DFT results

Al3O7P (310) in C2, No. 5 by DFT-r2SCAN => surface energy 0.97 J/m²